Calculated properties

crystal; symmetry; functional; density ρ [g cm⁻³]; nearest-neighbor distance averaged over all atoms [Å]; lattice parameter along the a axis [Å]; avg. NN distance at the Sr site (12 neighbors) [Å]; observed
cubic SrSnO3; Pm-3m; DFT (r2SCAN); 6.278; 2.202; 4.067; 2.876; SrSnO3 (perovskite, Pnma): density = 6.434 g/cm³ (from unit-cell volume)